Calculated properties

## ordered CsK0.5Rb0.5Te3 (space group #8)
DFT (LDA) results
computed electronic band gap: 0.6 eV

## Ta3Te4 (space group #176), (0001) facet, film thickness 7.1 Å
DFT-PBEsol results
surface energy γ: 0.9 J/m²